{"formula": "ZrScAl", "sg": "P3m1", "case": "4 + 4 superlattice", "xc": "r2SCAN", "formation energy [eV/atom]": -0.4}
{"formula": "hexagonal NbWIr₆", "sg": "P6̄m2", "case": "(1,1) superlattice", "xc": "PBEsol", "formation energy [eV/atom]": -0.5}
{"formula": "A15 V3Ga", "sg": "Pm-3n", "xc": "PBEsol", "density of states N(E) averaged over approximately E_F ± 0.4 eV [states/eV per atom]": 1.457, "spin polarization ratio near the Fermi energy [%]": -4.24, "largest local magnetic moment (spin contribution) [μB]": 0.155}
{"formula": "L10 VPt", "xc": "PBEsol", "density of states N(E) averaged over approximately E_F ± 0.4 eV [states/eV per atom]": 0.816}
{"formula": "hexagonal Mn₂Al₄GaGe", "sg": "P6̄m2", "case": "(1,1) superlattice", "xc": "PBEsol", "volumetric mass density [g/cm³]": 5.215, "mean nearest-neighbour distance [angstrom]": 2.471, "lattice parameter a [angstrom]": 4.089, "c lattice constant [angstrom]": 7.919, "Ge–neighbour distance averaged over the 3 closest atoms [angstrom]": 2.361, "Ga–neighbour distance averaged over the 3 closest atoms [angstrom]": 2.361}
{"formula": "monoclinic IrFe₂Co₂Ni", "sg": "P2", "case": "(1,1) superlattice", "xc": "PET-OMat-S (machine-learned potential)", "formation energy [eV/atom]": 0.0}
{"formula": "orthorhombic Pd₄Au", "sg": "Immm", "xc": "PBEsol", "density of states N(E) averaged over approximately E_F ± 0.4 eV [states/eV per atom]": 1.537}
{"formula": "TiCl2I2", "sg": "Cmmm", "xc": "PET-OMat-S+D3(BJ) (machine-learned potential)", "average volume per atom [A^3/atom]": 29}
{"formula": "orthorhombic ordered Cu₃Si₀.₅Ge₀.₅", "sg": "Pmm2", "case": "(1,1) superlattice", "xc": "PET-MAD-S 1.6 (machine-learned potential)", "average volume per atom [A^3/atom]": 12}
{"formula": "Sc6In2CN", "sg": "P4/mmm", "case": "1 + 1 superlattice", "xc": "PBEsol", "formation energy [eV/atom]": -1.0}
{"formula": "cubic AuSn₂", "sg": "Fm3̄m", "experiment": "AuSn2 (ε, Pbca): formation enthalpy = -42.43 kJ/mol (273 K)", "xc": "SevenNet-l3i5 (machine-learned potential)", "formation energy [eV/atom]": -0.1}
{"formula": "Cr2Rh", "sg": "Fd-3m", "xc": "r2SCAN", "formation energy [eV/atom]": 0.1}